Calculated properties

According to B2GP-PLYP-D3(BJ)//ωB97X-D3(BJ), the gas-phase dissociation Cu(acac)(NH3) → Cu(acac) + NH3 (acac: acetylacetonato) (remark: not checked against measurements) has a D_0 of 1.23 eV.

At the r2SCAN-D4//ωB97X-D3(BJ) level, the splitting of a free CHFCl₂ molecule into neutral CHFCl and Cl fragments (remark: not checked against measurements) shows a D_0 of 3.28 eV.

According to CCSD(T)//ωB97X-D3(BJ), the gas-phase dissociation CoF(NH2) → Co(NH2) + F (remark: not checked against measurements) has a D_0 of 5.57 eV.

According to PBE0-D3(BJ)//ωB97X-D3(BJ), the gas-phase dissociation PH2(SMe) → PH(SMe) + H (remark: not checked against measurements) has a D_0 of 2.99 eV.

At the B2GP-PLYP-D3(BJ)//ωB97X-D3(BJ) level, the gas-phase dissociation Te(SiMe3)2 → Te(SiMe3) + SiMe3 (remark: not checked against measurements) shows a D_0 of 2.99 eV.

At the B2GP-PLYP-D3(BJ)//ωB97X-D3(BJ) level, the splitting of a free SiBrI₃ molecule into neutral SiBrI₂ and I fragments (remark: not checked against measurements) shows a D_0 of 2.84 eV.

According to CCSD(T)//ωB97X-D3(BJ), the gas-phase dissociation SiMe(OH)3 → SiMe(OH)2 + OH (remark: not checked against measurements) has a D_0 of 5.86 eV.

At the CCSD(T)//ωB97X-D3(BJ) level, the splitting of a free SiHClI₂ molecule into neutral SiClI₂ and H fragments (remark: not checked against measurements) shows a D_0 of 3.66 eV.

According to ωB97M-V//ωB97X-D3(BJ), the gas-phase dissociation TiCpH2 → TiCpH + H (remark: not checked against measurements) has a D_0 of 2.42 eV.

According to B2GP-PLYP-D3(BJ)//ωB97X-D3(BJ), the splitting of a free ReCl₄ molecule into neutral ReCl₃ and Cl fragments (remark: not checked against measurements) has a D_0 of 3.33 eV.

According to ωB97M-V//ωB97X-D3(BJ), the gas-phase dissociation Mo(iPrCp)2H2 → Mo(iPrCp)H2 + iPrCp (remark: not checked against measurements) has a D_0 of 4.95 eV.

According to ωB97M-V//ωB97X-D3(BJ), the gas-phase dissociation SiH2(OMe2) → SiH2 + Me2O (remark: not checked against measurements) has a D_0 of 0.83 eV.